Formula & System & Method & Result \\
\hline
second intermediate in the aqueous cleavage of the Ge-Ge bond of Ge(GeH3)(OH)2-GeH3 (a cluster model of germanium) by water (helped by NH3) & 3 further explicit waters, etchant at 1 mol/L, associative path; at this point: with the bond broken and a new group on the center & B3LYP-D4/C-PCM & Ge-Ge distance (bond to the leaving group) 4.246 Å \\
the first transition state in the aqueous cleavage of the Ge-Ge bond of GeH2(OH)-GeH3 (a cluster model of germanium) by water & 3 further explicit waters, in pure water, direct path with no adduct; at this point: Ge-O forms, Ge-Ge breaks and H transfer & B3LYP-D4/C-PCM & Ge-Ge distance (bond to the leaving group) 3.459 Å; magnitude of the imaginary frequency 45 cm-1; Ge-O distance (forming bond) 1.844 Å; angle between the forming bond and the bond to the leaving group 173 degrees \\
first transition state in the aqueous cleavage of the Ge-Ge bond of GeH(OH)2-GeH3 (a cluster model of germanium) by HF & 3 further explicit waters, etchant at 1 mol/L, associative path; at this point: Ge-F forms and 2 H transfers & B3LYP-D4/C-PCM & Ge-Ge distance (bond to the leaving group) 2.431 Å; magnitude of the imaginary frequency 670 cm-1; Ge-F distance (forming bond) 2.284 Å; angle between the forming bond and the bond to the leaving group 81 degrees \\
first intermediate in the aqueous cleavage of the Ge-Ge bond of Ge(GeH3)(OH)2-GeH3 (a cluster model of germanium) by water & 3 further explicit waters, in pure water, associative path; at this point: adduct & B3LYP-D4/C-PCM & Ge-Ge distance (bond to the leaving group) 2.442 Å \\
transition state in the aqueous oxidation of the Ge-Ge bond of GeH3-GeH3 (a cluster model of germanium) by HO2⁻ & 3 further explicit waters, etchant at 1 mol/L, one-step oxidation; at this point: 2 Ge-O bonds form, Ge-Ge breaks, O-O breaks and H transfer & B3LYP-D4/C-PCM & Ge-Ge distance (bond to the leaving group) 2.580 Å; magnitude of the imaginary frequency 528 cm-1; Ge-O distance (forming bond) 2.268 Å; angle between the forming bond and the bond to the leaving group 53 degrees \\
the fourth transition state in the aqueous cleavage of the Ge-Ge bond of Ge(OH)2-Ge on an edge of a ten-atom cage cut from germanium and capped with H, as on a (100) face (a cluster model of germanium) by HF & 3 further explicit waters, etchant at 1 mol/L, associative path; at this point: H transfer & B3LYP-D4/C-PCM & Ge-Ge distance (bond to the leaving group) 4.249 Å; magnitude of the imaginary frequency 758 cm-1 \\
second transition state in the aqueous oxidation of the Ge-Ge bond of GeH2F-GeH3 (a cluster model of germanium) by HO2⁻ & 3 further explicit waters, etchant at 1 mol/L, multistep oxidation; at this point: Ge-O forms, Ge-Ge breaks and O-O breaks & B3LYP-D4/C-PCM & Ge-Ge distance (bond to the leaving group) 2.609 Å; magnitude of the imaginary frequency 484 cm-1 \\
the first transition state in the aqueous cleavage of the Ge-Ge bond of GeH2F-GeH3 (a cluster model of germanium) by HF & 3 further explicit waters, etchant at 1 mol/L, associative path; at this point: Ge-F forms and 2 H transfers & B3LYP-D4/C-PCM & Ge-Ge distance (bond to the leaving group) 2.434 Å; magnitude of the imaginary frequency 501 cm-1; Ge-F distance (forming bond) 2.068 Å; angle between the forming bond and the bond to the leaving group 88 degrees \\
water-solvated Ge(SiH$_3$)$_2$(OH)-GeH$_3$ & before any attack on the bond shown by the dash & B3LYP-D4/C-PCM & Ge-Ge distance (bond to the leaving group) 2.450 Å \\
first transition state in the aqueous cleavage of the Ge-Ge bond of Ge(GeH3)(OH)2-GeH3 (a cluster model of germanium) by F⁻ with NH4⁺ & 3 further explicit waters, etchant at 1 mol/L, its parts already together, associative path; at this point: Ge-F forms & B3LYP-D4/C-PCM & Ge-Ge distance (bond to the leaving group) 2.443 Å; magnitude of the imaginary frequency 58 cm-1; Ge-F distance (forming bond) 2.574 Å; angle between the forming bond and the bond to the leaving group 84 degrees \\
the second transition state in the aqueous oxidation of the Ge-Ge bond of GeH(SiH3)2-GeH3 (a cluster model of SiGe) by HO2⁻ & 3 further explicit waters, etchant at 1 mol/L, multistep oxidation; at this point: Ge-O forms and O-O breaks & B3LYP-D4/C-PCM & Ge-Ge distance (bond to the leaving group) 5.372 Å; magnitude of the imaginary frequency 495 cm-1; Ge-O distance (forming bond) 2.794 Å; angle between the forming bond and the bond to the leaving group 14 degrees \\